First-principles data

At the derived from the RPA on formation and cohesion (on PBEsol's orbitals) level, LaYO3 [R-3] shows a RPA formation energy per O atom of -6.08 eV.
According to derived from the RPA on formation and cohesion (on PBEsol's orbitals), BaCeO3 [Imma] has a RPA formation energy per O atom of -5.62 eV.